Relaxed structures from a DFT study of SiH2I2 adsorbed on Si-terminated tetragonal MoSi2(112) precovered with 1.8 C6H6 per nm²

They can include metastable forms and reference structures, such as a clean host or a free molecule. Learned potentials proposed many of the starting structures, and made any amorphous part.

A slab (C18H20I2Mo32Si81), relaxed in rev-vdW-DF2 with the first 64 atoms held:
153
Lattice="12.8556 0 0 -0.0108 12.8556 0 0 0 27.5" pbc="T T F"
Si 0.033 0.033 6
Si 6.461 0.033 6
Si 3.244 3.247 6
Si 9.672 3.247 6
Si 0.028 6.461 6
Si 6.456 6.461 6
Si 3.239 9.675 6
Si 9.667 9.675 6
Si 4.03 0.817 6.673
Si 10.458 0.817 6.673
Si 0.814 4.031 6.673
Si 7.242 4.031 6.673
Si 4.025 7.245 6.673
Si 10.453 7.245 6.673
Si 0.808 10.459 6.673
Si 7.236 10.459 6.673
Mo 1.63 1.631 7.321
Mo 8.058 1.631 7.321
Mo 4.841 4.845 7.321
Mo 11.269 4.845 7.321
Mo 1.624 8.059 7.321
Mo 8.052 8.059 7.321
Mo 4.836 11.273 7.321
Mo 11.263 11.273 7.321
Si 5.657 2.445 7.968
Si 12.085 2.445 7.968
Si 2.44 5.659 7.968
Si 8.868 5.659 7.968
Si 5.652 8.873 7.968
Si 12.079 8.873 7.968
Si 2.435 12.087 7.968
Si 8.863 12.087 7.968
Si 0.015 0.015 8.641
Si 6.443 0.015 8.641
Si 3.226 3.229 8.641
Si 9.654 3.229 8.641
Si 0.01 6.443 8.641
Si 6.438 6.443 8.641
Si 3.221 9.657 8.641
Si 9.649 9.657 8.641
Mo 4.042 0.829 9.289
Mo 10.47 0.829 9.289
Mo 0.826 4.043 9.289
Mo 7.253 4.043 9.289
Mo 4.037 7.257 9.289
Mo 10.465 7.257 9.289
Mo 0.82 10.471 9.289
Mo 7.248 10.471 9.289
Si 1.642 1.643 9.937
Si 8.069 1.643 9.937
Si 4.853 4.857 9.937
Si 11.281 4.857 9.937
Si 1.636 8.071 9.937
Si 8.064 8.071 9.937
Si 4.847 11.285 9.937
Si 11.275 11.285 9.937
Si 5.639 2.427 10.609
Si 12.066 2.427 10.609
Si 2.422 5.641 10.609
Si 8.85 5.641 10.609
Si 5.633 8.855 10.609
Si 12.061 8.855 10.609
Si 2.417 12.069 10.609
Si 8.845 12.069 10.609
Mo 0.017 0.025 11.232
Mo 6.447 0.019 11.231
Mo 6.448 6.444 11.232
Mo 3.224 3.228 11.257
Mo 9.659 3.233 11.273
Mo 0.01 6.443 11.255
Mo 3.214 9.649 11.264
Mo 9.648 9.654 11.258
Si 0.801 4.033 11.848
Si 10.459 7.229 11.844
Si 4.025 0.819 11.874
Si 10.449 0.817 11.872
Si 7.241 4.02 11.87
Si 4.011 7.25 11.873
Si 0.815 10.445 11.873
Si 7.238 10.454 11.874
Si 1.653 1.626 12.705
Si 8.073 1.645 12.745
Si 8.045 8.083 12.698
Si 4.843 11.279 12.746
Si 11.264 4.839 12.763
Si 4.855 4.864 12.759
Si 1.626 8.059 12.802
Si 11.287 11.285 12.754
Mo 5.631 2.409 13.132
Mo 5.622 8.841 13.136
Mo 2.406 12.056 13.134
Mo 8.829 12.059 13.132
Mo 12.054 2.398 13.164
Mo 2.417 5.62 13.153
Mo 8.821 5.628 13.161
Mo 12.042 8.849 13.153
Si 0.093 0.075 13.814
Si 6.52 0.088 13.811
Si 6.503 6.514 13.813
Si 3.311 3.213 13.875
Si 9.661 3.237 13.883
Si 0.025 6.464 13.856
Si 3.246 9.678 13.882
Si 9.636 9.746 13.877
Si 0.879 3.893 14.29
Si 10.279 7.337 14.278
Si 4.132 0.581 14.483
Si 10.543 0.576 14.488
Si 7.03 4.093 14.485
Si 4.131 7.043 14.479
Si 0.635 10.545 14.477
Si 7.007 10.552 14.48
C 4.576 0.222 16.44
C 10.99 0.186 16.433
C 6.636 4.536 16.428
C 4.583 6.661 16.425
C 0.259 10.999 16.419
C 6.655 10.988 16.438
C 6.01 0.527 16.643
C 12.416 0.525 16.64
C 6.969 5.962 16.636
C 6.026 6.941 16.627
C 0.532 12.442 16.624
C 6.961 12.422 16.644
C 5.191 4.26 16.661
C 4.253 5.23 16.663
H 6.342 7.98 16.744
C 5.22 10.687 16.684
C 11.686 10.664 16.656
C 4.265 11.641 16.684
C 10.709 11.595 16.661
H 1.569 12.762 16.742
H 6.307 1.571 16.765
H 12.683 1.578 16.765
H 4.885 3.225 16.827
H 3.204 4.97 16.827
H 8.023 6.229 16.75
H 11.433 9.612 16.805
H 9.675 11.283 16.824
H 8.005 12.719 16.764
H 4.933 9.647 16.853
H 3.226 11.353 16.855
H 10.311 0.841 17.008
H 3.911 0.898 17.003
H 7.3 3.862 16.997
H 3.937 7.347 17
H 0.943 10.347 16.988
H 7.334 10.321 16.998
H 10.479 7.43 17.067
I 10.838 4.244 17.414
I 0.808 7.15 17.617
Si 11.302 6.582 17.984
H 10.979 6.815 19.416

A slab (C18H20I2Mo32Si81), relaxed in rev-vdW-DF2 with the first 64 atoms held:
153
Lattice="12.8556 0 0 -0.0108 12.8556 0 0 0 27.5" pbc="T T F"
Si 0.033 0.033 6
Si 6.461 0.033 6
Si 3.244 3.247 6
Si 9.672 3.247 6
Si 0.028 6.461 6
Si 6.456 6.461 6
Si 3.239 9.675 6
Si 9.667 9.675 6
Si 4.03 0.817 6.673
Si 10.458 0.817 6.673
Si 0.814 4.031 6.673
Si 7.242 4.031 6.673
Si 4.025 7.245 6.673
Si 10.453 7.245 6.673
Si 0.808 10.459 6.673
Si 7.236 10.459 6.673
Mo 1.63 1.631 7.321
Mo 8.058 1.631 7.321
Mo 4.841 4.845 7.321
Mo 11.269 4.845 7.321
Mo 1.624 8.059 7.321
Mo 8.052 8.059 7.321
Mo 4.836 11.273 7.321
Mo 11.263 11.273 7.321
Si 5.657 2.445 7.968
Si 12.085 2.445 7.968
Si 2.44 5.659 7.968
Si 8.868 5.659 7.968
Si 5.652 8.873 7.968
Si 12.079 8.873 7.968
Si 2.435 12.087 7.968
Si 8.863 12.087 7.968
Si 0.015 0.015 8.641
Si 6.443 0.015 8.641
Si 3.226 3.229 8.641
Si 9.654 3.229 8.641
Si 0.01 6.443 8.641
Si 6.438 6.443 8.641
Si 3.221 9.657 8.641
Si 9.649 9.657 8.641
Mo 4.042 0.829 9.289
Mo 10.47 0.829 9.289
Mo 0.826 4.043 9.289
Mo 7.253 4.043 9.289
Mo 4.037 7.257 9.289
Mo 10.465 7.257 9.289
Mo 0.82 10.471 9.289
Mo 7.248 10.471 9.289
Si 1.642 1.643 9.937
Si 8.069 1.643 9.937
Si 4.853 4.857 9.937
Si 11.281 4.857 9.937
Si 1.636 8.071 9.937
Si 8.064 8.071 9.937
Si 4.847 11.285 9.937
Si 11.275 11.285 9.937
Si 5.639 2.427 10.609
Si 12.066 2.427 10.609
Si 2.422 5.641 10.609
Si 8.85 5.641 10.609
Si 5.633 8.855 10.609
Si 12.061 8.855 10.609
Si 2.417 12.069 10.609
Si 8.845 12.069 10.609
Mo 0.017 0.026 11.233
Mo 6.446 0.018 11.23
Mo 6.448 6.445 11.234
Mo 3.224 3.228 11.256
Mo 9.659 3.235 11.274
Mo 0.01 6.443 11.252
Mo 3.213 9.649 11.264
Mo 9.648 9.654 11.255
Si 0.795 4.04 11.844
Si 10.457 7.229 11.848
Si 4.026 0.818 11.874
Si 10.446 0.817 11.872
Si 7.243 4.02 11.874
Si 4.012 7.25 11.872
Si 0.813 10.446 11.871
Si 7.238 10.454 11.874
Si 1.654 1.62 12.693
Si 8.046 8.082 12.7
Si 4.843 11.279 12.744
Si 8.074 1.648 12.755
Si 11.266 4.841 12.76
Si 4.854 4.869 12.754
Si 1.625 8.061 12.8
Si 11.286 11.286 12.757
Mo 5.629 2.408 13.131
Mo 5.621 8.843 13.135
Mo 12.04 8.849 13.148
Mo 2.404 12.055 13.136
Mo 8.827 12.059 13.13
Mo 12.054 2.395 13.165
Mo 2.417 5.62 13.151
Mo 8.82 5.627 13.17
Si 0.095 0.075 13.82
Si 6.519 0.089 13.812
Si 6.497 6.524 13.822
Si 3.326 3.213 13.877
Si 9.666 3.24 13.883
Si 0.031 6.462 13.851
Si 3.245 9.68 13.881
Si 9.633 9.746 13.874
Si 0.937 3.826 14.271
Si 10.287 7.338 14.289
Si 4.131 0.575 14.483
Si 10.544 0.565 14.489
Si 6.976 4.122 14.492
Si 4.105 7.072 14.476
Si 0.625 10.54 14.474
Si 7.004 10.555 14.484
H 11.135 4.876 15.881
C 4.57 0.228 16.439
C 10.971 0.158 16.43
C 6.566 4.549 16.433
C 4.532 6.688 16.422
C 0.23 10.961 16.418
C 6.652 10.998 16.44
C 6.004 0.537 16.644
C 5.975 6.956 16.641
C 11.652 10.629 16.638
C 10.682 11.566 16.643
C 0.508 12.399 16.644
C 6.955 12.434 16.643
C 12.396 0.486 16.655
C 5.117 4.282 16.655
C 4.187 5.26 16.656
C 6.91 5.971 16.655
C 5.216 10.696 16.686
C 4.261 11.648 16.686
H 12.666 1.535 16.799
H 6.298 1.582 16.766
H 4.805 3.248 16.823
H 3.135 5.014 16.82
H 7.963 6.227 16.799
H 6.297 7.991 16.775
H 11.392 9.578 16.787
H 9.646 11.26 16.803
H 1.545 12.714 16.782
H 7.999 12.732 16.767
H 4.931 9.656 16.861
H 3.223 11.359 16.859
H 10.294 0.816 17.001
H 3.902 0.906 16.999
H 7.221 3.867 17.001
H 3.877 7.376 16.986
H 0.908 10.297 16.983
H 7.331 10.334 17.002
H 0.099 3.815 17.23
Si 11.755 4.696 17.218
I 12.487 6.9 18.04
I 10.055 3.669 18.681

A slab (C18H20I2Mo32Si81), relaxed in rev-vdW-DF2 with the first 64 atoms held:
153
Lattice="12.8556 0 0 -0.0108 12.8556 0 0 0 27.5" pbc="T T F"
Si 0.033 0.033 6
Si 6.461 0.033 6
Si 3.244 3.247 6
Si 9.672 3.247 6
Si 0.028 6.461 6
Si 6.456 6.461 6
Si 3.239 9.675 6
Si 9.667 9.675 6
Si 4.03 0.817 6.673
Si 10.458 0.817 6.673
Si 0.814 4.031 6.673
Si 7.242 4.031 6.673
Si 4.025 7.245 6.673
Si 10.453 7.245 6.673
Si 0.808 10.459 6.673
Si 7.236 10.459 6.673
Mo 1.63 1.631 7.321
Mo 8.058 1.631 7.321
Mo 4.841 4.845 7.321
Mo 11.269 4.845 7.321
Mo 1.624 8.059 7.321
Mo 8.052 8.059 7.321
Mo 4.836 11.273 7.321
Mo 11.263 11.273 7.321
Si 5.657 2.445 7.968
Si 12.085 2.445 7.968
Si 2.44 5.659 7.968
Si 8.868 5.659 7.968
Si 5.652 8.873 7.968
Si 12.079 8.873 7.968
Si 2.435 12.087 7.968
Si 8.863 12.087 7.968
Si 0.015 0.015 8.641
Si 6.443 0.015 8.641
Si 3.226 3.229 8.641
Si 9.654 3.229 8.641
Si 0.01 6.443 8.641
Si 6.438 6.443 8.641
Si 3.221 9.657 8.641
Si 9.649 9.657 8.641
Mo 4.042 0.829 9.289
Mo 10.47 0.829 9.289
Mo 0.826 4.043 9.289
Mo 7.253 4.043 9.289
Mo 4.037 7.257 9.289
Mo 10.465 7.257 9.289
Mo 0.82 10.471 9.289
Mo 7.248 10.471 9.289
Si 1.642 1.643 9.937
Si 8.069 1.643 9.937
Si 4.853 4.857 9.937
Si 11.281 4.857 9.937
Si 1.636 8.071 9.937
Si 8.064 8.071 9.937
Si 4.847 11.285 9.937
Si 11.275 11.285 9.937
Si 5.639 2.427 10.609
Si 12.066 2.427 10.609
Si 2.422 5.641 10.609
Si 8.85 5.641 10.609
Si 5.633 8.855 10.609
Si 12.061 8.855 10.609
Si 2.417 12.069 10.609
Si 8.845 12.069 10.609
Mo 0.026 0.016 11.234
Mo 0.013 6.446 11.23
Mo 6.439 6.452 11.232
Mo 6.444 0.015 11.255
Mo 3.226 3.225 11.256
Mo 9.646 3.221 11.263
Mo 3.226 9.662 11.272
Mo 9.646 9.656 11.256
Si 4.037 0.798 11.85
Si 7.222 10.462 11.848
Si 10.445 0.821 11.871
Si 0.815 4.025 11.873
Si 7.246 4.018 11.873
Si 4.014 7.243 11.869
Si 10.447 7.246 11.874
Si 0.809 10.448 11.872
Si 1.623 1.654 12.698
Si 11.275 4.852 12.745
Si 1.637 8.073 12.746
Si 8.076 8.052 12.703
Si 8.058 1.632 12.794
Si 4.862 4.857 12.756
Si 4.833 11.268 12.768
Si 11.276 11.295 12.759
Mo 12.055 2.414 13.133
Mo 2.403 5.63 13.129
Mo 8.837 5.628 13.135
Mo 12.051 8.837 13.131
Mo 5.617 2.419 13.153
Mo 5.621 8.821 13.162
Mo 8.839 12.047 13.153
Mo 2.389 12.052 13.172
Si 0.076 0.094 13.819
Si 0.082 6.519 13.812
Si 6.511 6.504 13.815
Si 6.462 0.037 13.856
Si 3.208 3.322 13.876
Si 9.676 3.253 13.879
Si 9.733 9.64 13.874
Si 3.23 9.656 13.879
Si 3.846 0.922 14.289
Si 7.313 10.303 14.291
Si 10.542 0.646 14.471
Si 0.572 4.132 14.48
Si 7.048 4.124 14.476
Si 4.089 7.018 14.48
Si 10.545 7.015 14.483
Si 0.555 10.545 14.49
C 10.978 0.258 16.412
C 0.216 4.564 16.438
C 6.666 4.559 16.424
C 4.53 6.603 16.417
C 10.982 6.654 16.441
C 0.153 10.976 16.434
C 12.418 0.528 16.639
C 0.521 5.998 16.649
C 6.938 6.003 16.625
C 5.955 6.94 16.62
C 11.557 10.706 16.637
C 10.627 11.683 16.626
C 5.236 4.224 16.658
C 11.635 4.263 16.679
C 4.26 5.156 16.651
C 10.681 5.217 16.68
H 7.974 6.328 16.744
C 12.415 6.959 16.651
H 6.227 7.995 16.715
C 0.488 12.4 16.658
H 12.739 1.563 16.774
H 4.982 3.173 16.821
H 11.348 3.223 16.846
H 3.226 4.846 16.816
H 9.641 4.929 16.849
H 1.565 6.295 16.774
H 12.711 8.003 16.776
H 11.242 9.669 16.781
H 9.572 11.433 16.753
H 1.539 12.662 16.805
H 10.318 0.937 16.981
H 0.893 3.896 16.998
H 7.352 3.907 16.991
H 3.853 7.263 16.988
H 10.312 7.329 17.002
H 0.806 10.294 17.005
I 4.388 11.136 17.169
I 7.919 9.817 18.694
Si 5.487 9.97 19.04
H 4.943 8.589 19.123
H 5.255 10.73 20.295
